We ran PBEsol on AlAs₃In₃Sb (space group P3m1) and found that its shear modulus (Hill average) is 24.67 GPa, its Young's modulus (Hill average) is 64.23 GPa, its elastic constant C11 is 87.48 GPa, its elastic constant C12 is 41.11 GPa, its elastic constant C13 is 30.26 GPa and its elastic constant C33 is 108.2 GPa.
We ran optB88-vdW on rocksalt NSc (space group Fm3̄m) (+0.5% strain applied along the [001] axis) and found that its lowest optical phonon at the zone centre (negative if imaginary) is 265.4 cm⁻¹.